DFT results

## C$_{8}$H$_{20}$N$_{2}$NiO$_{6}$ (P2$_{1}$/c, No. 14)
r²SCAN+rVV10 results
electron occupation of the 2p subshell per nitrogen atom: 4.1
centroid of the occupied N 2p PDOS (E$_{VBM}$ = 0): -5.88 eV
electron occupation of the 1s subshell per hydrogen atom: 0.6
centroid of the occupied H 1s PDOS (E$_{VBM}$ = 0): -6.36 eV
electron occupation of the 3d subshell per nickel atom: 8.3
centroid of the occupied Ni 3d PDOS (E$_{VBM}$ = 0): -1.62 eV

## PtV$_{6}$Sb (Pm-3, No. 200)
DFT-r2SCAN results
N(E$_{F}$): 0.98 per eV per atom

## AlCu$_{2}$Ni$_{5}$ (I4/mmm, No. 139)
DFT-r2SCAN results
net spin moment: 0.22 μB per atom

## Al$_{4}$PdRuNi$_{2}$ (R-3m, No. 166)
DFT-r2SCAN results
⟨q$_{Bader}$⟩(Ni): -1.21 e
⟨q$_{Bader}$⟩(Ru): -3.01 e
⟨q$_{Bader}$⟩(Pd): -2.24 e
⟨q$_{Bader}$⟩(Al): 1.92 e

## half-Heusler ScPdBi (F-43m)
DFT-r2SCAN results
mean atomic volume: 22.6 Å3/atom

## Cu$_{2}$At$_{3}$ (Imm2, No. 44)
r²SCAN+rVV10 results
formation energy from the elements: -0.01 eV/atom

## Co$_{3}$Eu$_{2}$O$_{8}$ (C2/m, No. 12), 151Eu Mössbauer effect
DFT-r2SCAN results
isomeric shift of Eu referred to EuF$_{3}$: -0.1 mm/s

## Mg2InAl (P4/mmm)
DFT-r2SCAN results
average QTAIM atomic volume of Mg: 7.4 Å3
average QTAIM atomic volume of In: 34.4 Å3
average QTAIM atomic volume of Al: 33.9 Å3